Calculations on tetrakis(dimethylamido)hafnium adsorbed on a full inhibitor layer of (dimethylamino)trimethylsilane (bound by SiMe3(NMe2) → SiC3H9* + C2H6N*; 0.8 per nm²) on bare amorphous HfO2 (1.19 nm² cell, gas at 10 Pa) with transition-state theory on rev-vdW-DF2//r²SCAN+rVV10 (remark: not checked against measurements; one patch of a glass that a learned potential made; with estimated vibrations) yield a log10(equilibrium coverage) of the molecularly adsorbed species at 250 °C, as a fraction of sites and with reactions neglected of -8.7.

Calculations on MoCl5 adsorbed on a full inhibitor layer of benzoic acid (bound by PhCOOH → C7H5O2* + ½ H2; 5.6 per nm²) on bare TiN(100) slab (1.78 nm² surface unit cell, gas-phase pressure of 10 Pa) with transition-state theory on r²SCAN+rVV10 (remark: not checked against measurements; each molecule is taken to wait as the bound ion; the adsorbed precursor is ionized, so this holds only at about one per cell; with estimated vibrations) yield a log10(equilibrium coverage) of the molecularly adsorbed species at 400 °C, as a fraction of sites and with reactions neglected of 0.0.

Calculations on bis(ethylbenzene)molybdenum adsorbed on a full inhibitor layer of butanethiol (bound by BuSH → C4H9S* + ½ H2; 6.1 per nm²), less one molecule per cell, on bare W(110) (1.48 nm² cell, gas at 10 Pa) with transition-state theory on r²SCAN+rVV10 (remark: not checked against measurements; a structure isn't fully relaxed; the reference layer relaxed to a lower form; with estimated vibrations) yield a log10(equilibrium coverage) of the molecularly adsorbed species at 250 °C, as a fraction of sites and with reactions neglected of -9.5.

With transition-state theory on optB88-vdW//r²SCAN+rVV10, we obtain for tricarbonyl(trimethylenemethane)ruthenium adsorbed on a full inhibitor layer of octylphosphonic acid (bound by OctPO3H2 + OH* → PC8H18O3* + H2O; 4.1 per nm²), less one molecule per cell, on amorphous SiO₂ film surface with an areal OH density of 4.1/nm² (1.45 nm² surface unit cell, gas-phase pressure of 10 Pa) (remark: not checked against measurements; one patch of a glass that a learned potential made; the reference layer relaxed to a lower form; the slab has a lower form; with estimated vibrations) a log10(equilibrium coverage) of the molecularly adsorbed species at 250 °C, as a fraction of sites and with reactions neglected of -7.1.

Calculations on HfCl4 adsorbed on a full inhibitor layer of CF3C2H4SH (bound by CF3C2H4SH → C3H4SF3* + ½ H2; 5.7 per nm²), less one molecule per cell, on clean Ru(0001) surface (1.57 nm² surface unit cell, gas-phase pressure of 10 Pa) with transition-state theory on rev-vdW-DF2//r²SCAN+rVV10 (remark: not checked against measurements; the reference layer relaxed to a lower form; with estimated vibrations) yield a log10(equilibrium coverage) of the molecularly adsorbed species at 250 °C, as a fraction of sites and with reactions neglected of -10.9.